beta-CuBr in P63mc
functional: r²SCAN
theoretical direct gap E_g,dir: 1.037 eV
measured: CuBr (zinc blende, F-43m): band gap = 2.91 eV (300 K)